tetragonal RbCsN₃I [No. 90] was studied in DFT-r2SCAN, where its mean electronic dielectric constant ε∞ equals 2.775, its directionally averaged long-wavelength refractive index equals 1.666 and its birefringence Δn (ne − no) equals -0.111. monoclinic NiV [No. 10] was studied in DFT-HSE06, where its volume per atom equals 11.5 A^3/atom. Within DFT (LDA), trigonal Nb₂TaS₂Se₄ [No. 156] is found to have an electronic DOS in a window of about ±0.2 eV centered on the Fermi energy of 0.544 states/eV per atom. Within B1WC, cubic PdLaAs [No. 216] is found to have a calculated band gap Eg of 1.19 eV. Within DFT-r2SCAN, Mg3V2O8 [Cmce] (-1% biaxial strain in the (001) plane) is found to have a lowest ω_opt(Γ) (< 0 if imaginary) of 143.3 1/cm, a mean electronic dielectric constant ε∞ of 3.575 and a directionally averaged long-wavelength refractive index of 1.891. Within DFT-HSE06, monoclinic SnCaK₄Se₂Te₂ [No. 6] is found to have a calculated band gap Eg of 1.71 eV. tetragonal AlPt₂MgBa [No. 119] was studied in DFT-r2SCAN, where its formation energy equals -0.90 eV/atom. Within DFT-r2SCAN, zinc-blende indium nitride (-0.8% (001) biaxial strain) is found to have a lowest ω_opt(Γ) (< 0 if imaginary) of 458.6 1/cm. Within BEEF-vdW, monoclinic ZnAgAu₂ [No. 12] is found to have an electronic DOS in a window of about ±0.2 eV centered on the Fermi energy of 0.312 states/eV per atom, a mean Fermi speed of 11.17 10⁵ m/s, a direction-averaged Drude plasma frequency of 8.162 eV and an orientationally averaged ρλ figure of merit of 9.156 10⁻¹⁶ Ω m². monoclinic Sn₂SiN₄ [No. 11] was studied in DFT-PBEsol, where its directional harmonic mean hole mass ⟨1/mh*⟩⁻¹ equals 1.644 m₀, its GH equals 44.79 GPa, its isotropic Young's modulus in the Voigt–Reuss–Hill (VRH) scheme equals 122.4 GPa, its highest zone-center phonon frequency of the computed cell equals 930.3 1/cm, its ΔH_mix relative to Si₃N₄ (P63/m) and Sn₃N₄ (P63/m) equals 80.98 meV atom⁻¹ and its ν (Hill average) equals 0.366. rhombohedral ordered In₀.₇₅Ga₀.₂₅Se [No. 160] (-0.8% uniaxial deformation along [112̄0]) was studied in HSE06+D3(BJ), where its volume per atom equals 26.8 A^3/atom. Within DFT-PBEsol, cubic InCaF₆ [No. 225] is found to have a formation energy of -2.59 eV/atom.